{"formula": "YAuGa", "sg": "P63/mmc", "xc": "BEEF-vdW", "remark": "without LO-TO splitting", "highest optical phonon frequency at Γ [1/cm]": 196}
{"formula": "As1 In4 N1 P2", "sg": "P3m1, trigonal", "xc": "HSE", "remark": "without LO-TO splitting", "highest optical phonon frequency at Γ [1/cm]": 523}
{"formula": "Ga1 Mg2 Si1", "sg": "Amm2, orthorhombic", "xc": "PET-OMat-S (machine-learned potential)", "remark": "without LO-TO splitting", "highest optical phonon frequency at Γ [1/cm]": 323}
{"formula": "Cs2PtF4Cl2", "sg": "I4/mmm", "case": "-2% uniaxial strain along [001]", "xc": "r²SCAN", "remark": "without LO-TO splitting", "highest optical phonon frequency at Γ [1/cm]": 561}